We ran LAK on NiRe2O8 (P-3m1) and found that its calculated E_gap is 3.17 eV.
We ran HSE06 hybrid DFT on BeTl2SiTe4(100) (I-42m) (slab thickness = 8.3 Å) and found that its E_vac − E_VBM is 5.82 eV.
We ran r2SCAN meta-GGA on the (100) surface of In2Al3Sb5 (I-4m2) (8.9 Å film) and found that its calculated minimum vertical band gap is 1.204 eV.
We ran mBJ on Na on the Si site (Na_Si) in rutile-type SiO2 (6.25% Na-doped) and found that its net spin magnetization integrated over the cell is 3 Bohr magnetons and its maximum spin magnetic moment on a single atom is 0.518 Bohr magnetons.
When MoSi2-type OsAl2(110) (slab thickness = 8.9 Å) is calculated with TASK, the vacuum work function is 4.32 eV.
We ran HSE06 hybrid DFT on a neutral missing Ru atom (v_Ru) in Hf2RuRh (Fm-3m) (32-atom cell, μi = μi(pure element)) (remark: doubtful: it includes the strain energy of another functional's geometry) and found that its energy of formation is 2.05 eV.
We ran BLYP on LaNiAs2(100) (P4/nmm) (slab thickness = 9.9 Å) (remark: doubtful: it includes the strain energy of another functional's geometry) and found that its E_surf is 0.64 J/m^2.
We ran r2SCAN+rVV10 on La6Co2Pd(11-20) (P-31m) (slab thickness = 13.9 Å) and found that its vacuum work function is 2.71 eV.